DFT results

Q: What does r²SCAN give for NiPdAl2 in P4/mmm?
A: The volume per atom is 13 Å^3/atom.

Q: What does r²SCAN give for the (001) facet of ScSF in P4_2/mmc?
A: The γ_surf is 0.8 J/m2.

Task: estimate the r²SCAN result for K2Na in P4_2/mnm.
Answer: shear modulus 2 GPa and elastic modulus 5 GPa

Task: estimate the HSE06 result for Na4Mg4GaAl3H24 in P-31c.
Answer: calculated band gap in the presence of spin-orbit coupling 4.08 eV